Crystal	System	Functional	Remark	Result
one CO molecule on free-standing monolayer 1H-MoS₂ with a hole of one ring (three Mo and three S columns)	-	r2SCAN+rVV10	r2SCAN+rVV10 missed its lab check on the few such cases measured; the empty sheet may be in a higher spin state; one such state, which may not be the lowest	chemisorbed-state energy referenced to the gas phase -1.87 eV
one H2 molecule on free-standing graphene with a 16-atom hole (four rings, fused as in pyrene) whose 10 rim atoms are replaced by O	-	r2SCAN+rVV10	r2SCAN+rVV10 missed its lab check on the few such cases measured; only a gas that has settled in a well meets a barrier	transition-state energy ETS for crossing the membrane, relative to the free gas -0.021 eV
isolated CO molecule on free-standing 1L h-BN with an 16-atom pyrene-type pore whose 10 rim atoms are each bonded to one H	two-sided asymmetry of the relaxed defect, with one side defined as upper	rev-vdW-DF2 on r2SCAN+rVV10 geometries	r2SCAN+rVV10 missed its lab check on the few such cases measured; partly strain, at r2SCAN+rVV10's lattice constant; only a gas that has settled in a well meets a barrier	transition-state energy ETS for crossing the membrane, relative to the free gas -0.134 eV